According to DFT (r2SCAN), a Mg_Ga center (next to 3 As and 1 P) in ordered In₀.₅Ga₀.₅P₀.₂₅As₀.₇₅ (Pm) (12.5% Mg-doped) has a calculated max. energy gap near E_F of 0.634 eV and a calculated occupied-unoccupied gap of 0.000 eV.

According to hybrid DFT (HSE06), a Ti_Sc center in PtRh₂Sc (P4/mmm) (substituted fraction x = 1/8) has a mean density of states in a window of roughly ±0.4 eV centred on E_F of 0.586 states/eV per atom.